Rb2KAgF6 [I4/m]; r²SCAN; atomic volume 18.4 Å³/atom
HfNi6Ga6 [Immm]; r²SCAN; Hf-site V_zz -12.0 ×10²¹ V/m²; η of the EFG at Hf 0.21; magnitude of e²qQ/h at the Hf site 977 MHz; maximum hafnium nuclear quadrupole resonance (NQR) frequency 209 MHz
Fe2PdPt4Cu [P4mm]; r²SCAN; shortest Pt–Cu distance 2.63 angstrom; shortest Fe–Pt distance 2.64 angstrom; closest Pd–Pd contact distance 2.74 angstrom
potassium tetrachloroplatinate (K2PtCl4) [P4/mmm]; r²SCAN+rVV10; K-site V_zz 0.39 ×10²¹ V/m²; η of the EFG at K 0.83; magnitude of e²qQ/h at the K site 0.564 MHz; maximum potassium nuclear quadrupole resonance (NQR) frequency 0.313 MHz; Cl-site V_zz 19.2 ×10²¹ V/m²; η of the EFG at Cl 0.09
TlMnSn2Cl8 [P-1]; r²SCAN+U+rVV10; m*_h (14° off [1−1−1]) 0.87 m_e; effective mass of holes at 25° to the ac-plane normal 0.99 m_e; hole effective mass at 14 degrees from the crystallographic a direction 3.6 m_e
Ag2AuTe2 [C2/m]; r²SCAN+rVV10; Ag 4d contribution to N(E_F) in states per eV per Ag atom 0.034; Au 5d contribution to N(E_F) in states per eV per Au atom 0.17; Te 5s contribution to N(E_F) in states per eV per Te atom 0.016; Te 5p contribution to N(E_F) in states per eV per Te atom 0.39
VMn4Co10Si5 [R-3m]; r²SCAN + SOC; local orbital moment on V for spin quantisation along the c axis 0.008 μB; V orbital moment for magnetization along the a axis 0.007 μB
Pb2CdO2Cl2 [C2/m]; r²SCAN+rVV10 shifted to the HSE06 gap; direct absorption onset at α = 1 μm⁻¹ 3.51 eV; calculated E_onset − E_g 0.17 eV; direct absorption onset at α = 10 μm⁻¹ 4.52 eV; coefficient of direct absorption for 589 nm light 0.00 per μm; ideal solar cell efficiency η (thickness L = 0.5 μm, direct absorption) 1.1 %